Compound; Space group; Case; Method; Result
ZrCdMg2; P4/mmm, #123; -; r2SCAN; minimum optical phonon frequency ω_min at the Γ point (imaginary modes negative) 117.5 cm-1
MnO; R-3m, #166; (0001) plane strained biaxially by -1.2%; MACE-MPA-0 (machine-learned potential); highest zone-center phonon frequency of the computed cell 455.5 cm-1
ordered Sn0.2Ge0.8Se; Immm, #71; uniaxially strained by -2% along [001]; PET-OMat-S (machine-learned potential); volume per atom 23.6 A^3/atom
GeH3BrClF; Pnma; -; rVV10; formation enthalpy -0.46 eV/atom